crystal, case, method, remark, ⁷¹Ga QCC (C_Q) [MHz]
amorphous InGaZnO₄, "Ga atom (bonded to 4 O at 1.80 to 1.85 Å) (the lower in coupling of 2 such), quenched sample no. 5, free of defects", HSE06 on r2SCAN geometries, such values missed their lab check; a learned potential made the glass, 12.0